Computed values

PdIr₂Cr₃Zr₆ (Cmmm) by r2SCAN+rVV10 => formation enthalpy -0.36 eV atom⁻¹
NiFe₂W (P4/mmm) by PBEsol => formation enthalpy -0.05 eV atom⁻¹
NbTiGe (I4/mmm) by optB86b-vdW (remark: doubtful: it includes the strain energy of another functional's geometry) => formation enthalpy -0.55 eV atom⁻¹
AgRbSb₂S₄ (C2) by MACE-MPA-0 (machine-learned potential) => formation enthalpy -0.44 eV atom⁻¹
AgBS₂ (I4̄2d) by LAK (remark: doubtful: it includes the strain energy of another functional's geometry) => formation enthalpy -0.37 eV atom⁻¹
Ga₂PtRu (P4/mmm) by vdW-DF3-opt1 => formation enthalpy -0.46 eV atom⁻¹
CoFe₅ (Cmmm) by PBEsol => formation enthalpy 0.00 eV atom⁻¹
W₂V (C2/m) by LDA (remark: doubtful: it includes the strain energy of another functional's geometry) => formation enthalpy -0.09 eV atom⁻¹
HgCdMg₂S₂Se₂ (Pmm2) by HSE06 => formation enthalpy -1.00 eV atom⁻¹
ThCr2Si2-type BaRh2As2 (I4/mmm) by mBEEF (remark: doubtful: it includes the strain energy of another functional's geometry) => formation enthalpy -0.97 eV atom⁻¹
CaSn4 (I4/mmm) by LAK => formation enthalpy 0.08 eV atom⁻¹
HfNb5Au2 (P-4m2) by PBEsol => formation enthalpy -0.18 eV atom⁻¹
AlIn₃P₃As (Cm) by r2SCAN => formation enthalpy -0.45 eV atom⁻¹
In₂AlCo₆Zr₃ (Immm) by PBEsol => formation enthalpy -0.38 eV atom⁻¹
In₃BAsSb₃ (Pm) by r2SCAN+D3(BJ)-ATM => formation enthalpy 0.09 eV atom⁻¹
BAl3P3As (P3m1) by SevenNet-l3i5 (machine-learned potential) => formation enthalpy -0.33 eV atom⁻¹
AuNaTe (F4̄3m) by AM05 => formation enthalpy -0.28 eV atom⁻¹
HgRb₂F₅ (P4/mmm) by PBEsol => formation enthalpy -1.96 eV atom⁻¹
In3Al3PAs5 (P3m1) by revTPSS (remark: doubtful: it includes the strain energy of another functional's geometry) => formation enthalpy -0.29 eV atom⁻¹
Nb₃HfTa₄C₄ (P1) by SevenNet-l3i5 (machine-learned potential) => formation enthalpy -0.60 eV atom⁻¹
Mn₄CdMgTe₆ (P3m1) by SevenNet-0 (machine-learned potential) (remark: not the ground state) => formation enthalpy -0.30 eV atom⁻¹
GaAl₃Mn₂Ti₂ (I4mm) by MACE-MPA-0 (machine-learned potential) => formation enthalpy -0.35 eV atom⁻¹
ZnCd4SSeTe3 (Cm) by HSE06 => formation enthalpy -0.65 eV atom⁻¹
Sn₃Ge₃Se₃STe₂ (Cm) by PBEsol => formation enthalpy -0.28 eV atom⁻¹
Cu₃Sr₂O₅ (Cmmm) by HSE06 => formation enthalpy -1.42 eV atom⁻¹
SrAsPN₄ (Cc) by SCAN (remark: doubtful: it includes the strain energy of another functional's geometry) => formation enthalpy -0.61 eV atom⁻¹
Bi₄Au₃AgSr₄ (Cm) by PBEsol => formation enthalpy -0.71 eV atom⁻¹
Ag₈CuCo (Cmmm) by r2SCAN+rVV10 (remark: not the ground state) => formation enthalpy 0.12 eV atom⁻¹
InNi₆Sb (P6̄m2) by LDA => formation enthalpy -0.18 eV atom⁻¹
Ga₃In₃NPSb₄ (Pmm2) by r2SCAN => formation enthalpy -0.10 eV atom⁻¹
ZrMo2Se8 (C2/m) by LDA (remark: doubtful: it includes the strain energy of another functional's geometry) => formation enthalpy -0.33 eV atom⁻¹
SnZn₂Cd₃ (P4/mmm) by r2SCAN => formation enthalpy 0.14 eV atom⁻¹